First-principles data

r2SCAN+D4 gives rhombohedral SbAs (space group R3m) a bulk modulus of 43 GPa.